anatase TiO2 [I41/amd], N on O's site, charge -1, C2v symmetry by PBEsol at r2SCAN's lattice → average distance between the defect N atom and 3 neighboring Ti atoms 1.890 Å